DFT results

HSE06 run on Fr2Se, (110) film, about 15 Å thick, with K for the outermost Fr finished: ionization energy = 4.10 eV
r2SCAN run on cubic Ra2CaWO6 in Fm-3m, cubic, (110)-oriented surface, slab thickness = 9.0 Å finished: ionization energy = 5.34 eV